Simulation summary

1. Li6VBr8 in #225: GGA-PBE largest single-site spin moment (m_max) 2.555 μB
2. VSnS4, two-dimensional structure: HSEsol largest single-site spin moment (m_max) 1.223 μB